r2SCAN+rVV10 with HSE06 band edges gives a B(01-12)/rhombohedral Al2O3(01-12) stack a VBM of B relative to Al2O3 of 4.89 eV and a CBM of B relative to Al2O3 of -1.26 eV.
HSE06 with r2SCAN's spin-orbit shift predicts that the phosphorene/In2Se3-oct vdW heterojunction (remark: unreliable, as it has next to no gap) has a computed band gap of In2Se3-oct of 1.50 eV and a computed band gap of phosphorene of 1.55 eV.
r2SCAN+rVV10 with HSE06 band edges predicts that the CoGa(111)/AlAs(111)A interface, coincidence cell 2 (remark: this method failed a lab check: a barrier's change between two metals on one substrate) has an n-SBH of 0.899 eV and a p-SBH of 1.08 eV.
r2SCAN+rVV10 gives the single-layer ZrSe2/Zn(0001) interface a work per unit area to rigidly separate the interface of 0.588 J m-2, a monolayer–substrate separation of 2.96 Å, a work function Φ of the contact of 4.30 eV and a sheet-induced vacuum level shift of 0.790 eV.
r2SCAN+rVV10 gives the Cu(111)/HfSe2(0001) interface a closest atomic contact across the interface of 2.41 Å and an interface dipole potential step ΔV of -0.0591 eV.
r2SCAN meta-GGA gives Cu3FeS4 (I-42m) a maximum local moment m_max of 3.27 μB, a Js of 0.25 T, an abs(P(EF)) of 79 % and an energy change from FM to the most stable non-FM ordering of 112 meV per magnetic atom.
r2SCAN+rVV10 with HSE06 band edges predicts that an AlN(10-10)/BeO(10-10) stack has a VBM of AlN relative to BeO of 1.82 eV and a CBM of AlN relative to BeO of -2.14 eV.
r2SCAN+rVV10 gives the LiBr(100)/InP(100) interface a work per unit area to separate the interface into two free surfaces of 0.328 J m-2, a closest atomic contact across the interface of 2.60 Å and an interface dipole potential step ΔV of -0.0332 eV.